Simulation summary

InAs, (110)-cut slab, around 11 Å in thickness by PBE0@PBE → theoretical band gap E<sub>g</sub> 1.77 eV
KY2AgO4 [C2/m], (010) surface, 5.1 Å film by PBEsol → theoretical band gap E<sub>g</sub> 1.21 eV
TaWO<sub>4</sub> [P-42<sub>1</sub>m] by r2SCAN → near-Fermi-level density of states (DOS, window half-width ≈ 0.4 eV) 0.338 states/eV per atom
tetragonal scheelite KO<sub>4</sub>I, neutral missing K atom (VK), simulation box of 24 atoms by PBE (remark: doubtful) → theoretical largest gap near E<sub>F</sub> 2.257 eV
zinc blende SnGe by SCAN → near-Fermi-level density of states (DOS, window half-width ≈ 0.4 eV) 0.059 states/eV per atom
SnS2 [I-42d], (110) surface, 9.7 Å film by MS2 → CBM depth below vacuum 4.74 eV; vs expt.: SnS2 (P-3m1): electron affinity = 4.24 eV
Hg<sub>4</sub>SeS<sub>3</sub> [Pmm2] by LDA → volume per atom 25.6 Å3/atom
LiBeAs(100) surface [P4/nmm], 3.7 Å thin film by PBE → CBM depth below vacuum 2.47 eV
PdPtSi<sub>2</sub>(100) surface [Pmn2<sub>1</sub>], 5.4 Å thin film by r2SCAN → theoretical band gap E<sub>g</sub> 0.00 eV
Mn3Si [Fm-3m], (110) surface, 6.0 Å film by r2SCAN (remark: doubtful: it includes the strain energy of another functional's geometry) → surface formation energy 2.01 J m⁻²
TiMoN2 [P-6m2], neutral Ti vacancy, 36-atom cell by LDA → near-Fermi-level density of states (DOS, window half-width ≈ 0.4 eV) 0.313 states/eV per atom
ZnSiO<sub>3</sub>(001) surface [C2/m], 16.6 Å thin film by WC → ionisation energy 7.71 eV